## orthorhombic TaW₅ (space group Cmmm), (331) face
DFT (r2SCAN) results
workfunction: 4.22 eV

## tetragonal MgHg₂CdTe₄ (space group I4̄2m)
the study of doping limits (r²SCAN, against HSE06's band edges) results
n-type doping limit below the conduction band minimum: -0.24 eV
p-type Fermi-level pinning energy above the valence-band maximum: 0.05 eV

## monoclinic SrRhSi₂ (space group P2₁/m), (101̄) face
DFT (r2SCAN) results
workfunction: 2.51 eV

## monoclinic Hf₂CuAs (space group P2₁/m)
DFT (r2SCAN) results
elastic shear modulus: 88 GPa
tensile modulus: 222 GPa

## rhombohedral HgGa₄As₄S (space group R3m)
DFT (r2SCAN) results
average volume per atom: 23.3 Å3/atom

## D022 TiAl₃ (space group I4/mmm), H in an interstitial position
DFT (r2SCAN) results
H binding energy (one added atom): -0.24 eV
volume occupied by a single inserted H atom: 1.6 Å^3
ΔM_tot of the cell on adding one H atom: 0.00 μ_B

## tetragonal MgHf₂Pt₂ (space group P4/mbm), (211) face
DFT (r2SCAN) results
surface formation energy: 1.64 J m⁻²

## monoclinic ScNb₂O₆ (space group P2₁/c)
DFT (r2SCAN) results
average volume per atom: 11.9 Å3/atom